Computed values

At the DFT-PBEsol level, neutral V_Mo in MoNb2TiN4 [Pmm2, no. 25] (32-atom cell) shows an electronic density of states near the Fermi level (within about 0.4 eV) of 0.288 states/eV per atom.

According to DFT-r2SCAN, titanium tribromide [R-3, no. 148] has an electronic density of states near the Fermi level (within about 0.4 eV) of 0.658 states/eV per atom, a spin polarization near the Fermi level of 99.92 % and a largest local spin magnetic moment μ_spin of 0.845 μB.

Experiment gives SnFe3 (P63/mmc) an ordered moment of 2.27 μB (D0_19, for Fe, 77 K). At the DFT-PBEsol level, D019 SnFe3 [P6_3/mmc, no. 194] shows an electronic density of states near the Fermi level (within about 0.4 eV) of 0.740 states/eV per atom, a spin polarization near the Fermi level of -20.36 % and a largest local spin magnetic moment μ_spin of 2.357 μB.

At the DFT-r2SCAN level, a neutral Te vacancy (next to 1 S) in a sheet of Hf2Te3S3 (32-atom cell) shows an electronic density of states near the Fermi level (within about 0.4 eV) of 0.156 states/eV per atom.